DFT (r2SCAN) gives Cd2HgSSe2 (Cmc2_1) a conduction-band effective mass of 0.07 m_e. MS1 predicts that Ag3NbO4 (I-42m) has a conduction-band effective mass of 0.58 m_e. DFT-PBEsol predicts that PbMg2Cl6 (P-31m) has a conduction-band effective mass of 0.83 m_e. HSE06+D3(BJ) predicts that C6H14O5 (C2) has a conduction-band effective mass of 2.73 m_e. DFT (r2SCAN) gives BaGaBO4 (Pnma) (constrained to the PbGaBO4 lattice) a conduction-band effective mass of 0.57 m_e. r2SCAN+D3(BJ) predicts that CaAgTeBr (R-3m) has a conduction-band effective mass of 0.29 m_e. DFT (r2SCAN) predicts that Ni2VTaO6 (R3) (remark: doubtful) has a conduction-band effective mass of 8.00 m_e. HSE06+D3 gives C14H24Ge2 (C2/m) (remark: doubtful) a conduction-band effective mass of 2.39 m_e. TASK gives Cs2InH5 (P4/mmm) (ε_[110] = +2%, uniaxial) a conduction-band effective mass of 0.47 m_e. DFT (r2SCAN) predicts that CdPb3SSe3 (Imm2) (Imm2 chemical order, 50% hetero-pairs) has a conduction-band effective mass of 0.30 m_e. DFT-PBEsol gives InBiNb2O8 (I-4) a conduction-band effective mass of 0.98 m_e. DFT (LDA) gives ordered In0.5Al0.5Se (I-42d) a conduction-band effective mass of 0.30 m_e. BEEF-vdW predicts that SrCaMo2O8 (I-4) has a conduction-band effective mass of 2.60 m_e. DFT (r2SCAN) predicts that C4H7BrINS2 (Cc) has a conduction-band effective mass of 4.81 m_e. DFT-PBEsol gives LiVSe2 (R3m) (ε_biax = +1.5% in the (0001) plane) a conduction-band effective mass of 1.03 m_e. DFT (r2SCAN) predicts that NaGeBiTe3 (P3m1) has a conduction-band effective mass of 0.21 m_e. TASK gives C4H12Br6O4Ta2 (P-1) (at 1 gigapascals) (remark: doubtful) a conduction-band effective mass of 6.10 m_e. hybrid DFT (HSE06) gives wurtzite-derived zinc silicon nitride a conduction-band effective mass of 0.35 m_e. HISS gives CAsF5N2OS2 (P21/c) (remark: doubtful) a conduction-band effective mass of 6.35 m_e. DFT (LDA) predicts that ordered In0.75Ga0.25P (Amm2) (ε_biax = +2.25% in the (001) plane) (remark: doubtful: the gap is so narrow that the bands may be inverted) has a conduction-band effective mass of 0.03 m_e. DFT (LDA) predicts that pentafluorophenylsilver (Cmcm) (applied [001]–[100] shear of +3.38%) has a conduction-band effective mass of 1.42 m_e. LDA+SOC predicts that Kr (Fm-3m) has a conduction-band effective mass of 0.51 m_e. When Kr (solid, Fm-3m) is measured, the electron mass is 0.5 m_e (from Wannier series of methyl iodide impurity, impurity absorption spectra). DFT-PBEsol gives Cs3MoO3H3 (R3) (+2% uniaxial strain along [1-100], other dimensions held) a conduction-band effective mass of 1.08 m_e. DFT (r2SCAN) gives orthorhombic barium indate (ε_biax = -1% in the (001) plane) a conduction-band effective mass of 0.28 m_e. DFT (r2SCAN) gives Ca2Ta2O7 (Fd-3m) a conduction-band effective mass of 0.71 m_e. hybrid DFT (HSE06) predicts that CuFeBr2I2 (P1) (remark: doubtful) has a conduction-band effective mass of 7.08 m_e. DFT-PBEsol predicts that Cd3Zn2STe4 (Cm) (at 2 gigapascals) has a conduction-band effective mass of 0.08 m_e. rVV10 predicts that C14H24Si2 (C2/m) (at 0.5 gigapascals) (remark: doubtful) has a conduction-band effective mass of 2.25 m_e. DFT (r2SCAN) gives C14H8S2 (P2_1/c) a conduction-band effective mass of 2.18 m_e. r2SCAN+D3(BJ) gives ordered GaSe0.5S0.5 (R3m) a conduction-band effective mass of 0.40 m_e. HSE06+D3 gives C6H12Te2 (P-1) (constrained to the C6H12Se2 lattice) a conduction-band effective mass of 1.45 m_e. DFT (r2SCAN) gives carbon dioxide (P4_2/mnm) (at 0.5 gigapascals) a conduction-band effective mass of 0.69 m_e.